crystal & symmetry & case & method & remark & result & experiment \\
\hline
Pb15PtS32 & I4 & (112) surface & r²SCAN & - & surface energy γ 0.27 J m-2 & - \\
TlMgF3 & P63/mmc & - & r2SCAN+rVV10 & - & cell volume per atom 13.8 A^3/atom & - \\
Zr7C4N2S2 & P-3m1 & - & r²SCAN & - & density 5.96 g/cc; ΔE vs. competing phases 111 meV per atom; E_coh 7.11 eV atom⁻¹; N(E_F) 0.19 per eV per atom & - \\
U4Tc7Ge6 & Im-3m & (211) surface & RPBE & - & RPBE ΔE_ads(*N) -1.27 eV & - \\
trigonal CaSi4O9 & P321 & - & r²SCAN & - & G-modulus 55 GPa; Young's modulus of elasticity 142 GPa & - \\
La2Ni2Sn3Sb & Pmma & - & r²SCAN & - & total magnetic moment per atom 0.00 μB/atom & - \\
InGe4SbTe6 & P-3m1 & - & r2SCAN+rVV10 & - & formation energy per atom -0.07 eV atom⁻¹ & - \\
CdBe4Te5 & I-4m2 & - & HSE & - & calculated smallest valence-to-conduction band separation at the same k-point 2.48 eV & - \\
tetragonal Al2MgGeN4 & I-42m & - & r²SCAN & - & G-modulus 109 GPa; Young's modulus of elasticity 275 GPa & - \\
rhombohedral TlHf12C8Sb8 & R-3m & - & r²SCAN & - & cell volume per atom 20.6 A^3/atom & - \\
triclinic thallium metaborate & P-1 & - & r²SCAN & - & formation energy per atom -1.94 eV atom⁻¹ & - \\
tetragonal beryllium sulfide & P42/mnm & - & r²SCAN & - & formation energy per atom -1.17 eV atom⁻¹ & BeS (F-43m): formation enthalpy = -238 kJ/mol (298 K) \\
orthorhombic RhNi2Y3As3 & Cmcm & (001) slab, no spin & r²SCAN & - & surface energy γ 1.62 J m-2 & - \\
KSbO3-type Ir3La3O11 & - & - & r²SCAN & the magnetic order is undecided & largest atom-resolved magnetic moment 0.49 μB; saturation magnetization 0.00 T; magnitude of the spin polarisation of the Fermi-level density of states 0.00 %; E(lowest non-FM order) − E(FM) -25 meV per magnetic atom & - \\
orthorhombic Cu2BaS2 & Pnma & - & HSE & - & calculated electronic band gap 2.07 eV & band gap = 2.3 eV (α) \\
monoclinic BeZn2S3 & Cc & - & HSE & - & calculated smallest valence-to-conduction band separation at the same k-point 4.27 eV & - \\
monoclinic germanium dioxide & Cm & - & r²SCAN & - & density 6.05 g/cc; ΔE vs. competing phases 26 meV per atom; E_coh 4.98 eV atom⁻¹ & GeO2 (phase not stated): density = 4.228 g/cm³ (given as specific gravity), cohesive energy = 5.01 eV per atom (heats of formation) \\
ZrTaIr2SnSb & P-4m2 & - & GGA-PBEsol & - & density 12.33 g/cc; ΔE vs. competing phases 13 meV per atom & - \\
tetragonal PdMg9Si10P20 & I-4 & - & G0W0 with spin-orbit coupling & - & calculated electronic band gap 1.18 eV & - \\
tetragonal WSi2 & I4/mmm & (103) surface & r²SCAN & - & surface energy γ 2.57 J m-2 & - \\
triclinic Sn2Hg3Ag4Se9 & P1 & - & r2SCAN+rVV10 & - & G-modulus 10 GPa; Young's modulus of elasticity 27 GPa & - \\
cubic AgLi2As & F-43m & - & r2SCAN+rVV10 & - & formation energy per atom -0.51 eV atom⁻¹ & - \\
orthorhombic copper(II) chromate & Cmcm & - & r2SCAN+U & - & cell volume per atom 11.6 A^3/atom & - \\
CaMo3Se4 & P-1 & (001) surface & r²SCAN & - & ionization energy 3.29 eV & - \\
YScS3 & Pnma & - & DD-r2SCANH with spin-orbit coupling & - & calculated electronic band gap 2.94 eV & - \\
cubic SnInAu & F-43m & - & r²SCAN & - & cell volume per atom 24.4 A^3/atom & - \\
monoclinic Sr9Ti6O22 & P2/m & - & r2SCAN+U & - & formation energy per atom -3.23 eV atom⁻¹ & - \\
KRh2As2 & I4/mmm & (001) surface, slab: large & PET-MAD, on a structure that it relaxed and DFT didn't & - & energy of adsorption of CO from a machine-learning force field (MLFF) at the MLFF-relaxed geometry -0.34 eV & - \\
AcInO3 & Pnma & neutral O vacancy & HSE & - & change in total cell magnetization due to one vacancy 0.00 μB & - \\
delafossite ScAgO2 & - & - & r²SCAN & - & formation energy per atom -2.50 eV atom⁻¹ & - \\
rhombohedral GaInAsP & R3m & - & r²SCAN & - & total magnetic moment per atom 0.00 μB/atom & - \\
Lu15Bi16RhO48 & R3 & - & r2SCANh & - & calculated electronic band gap 3.28 eV & - \\